## amine-functionalized monoclinic HfO₂(001) bearing 3.8 bridging NH₂ and 3.8 bridging OH groups per square nanometer, O atom (bonded to H and C, and to Hf of the surface; accepting an H bond from N, donating an H bond to O) of intact adsorbed MeOH, coverage = 0.95/nm2
r2SCAN on r2SCAN+rVV10 geometries results
remark: the surface is metastable, as it has a lower form
Bader effective charge of oxygen in the ground state: -1.26 e
O Bader charge (core-hole state, incl. hole charge): -0.81 e
Bader electrons gained by the adsorbate upon core-hole creation (overestimates the charge transfer): 0.18